Simulation summary

Within HSE06@PBE, rhombohedral LiS3Sb (R3c, rhombohedral) is found to have a calculated band gap of 1.0 eV.
Within DFT-r2SCAN, rhombohedral B4LaMn3O12 (R32, rhombohedral) is found to have a net moment of 0.6 μB/atom.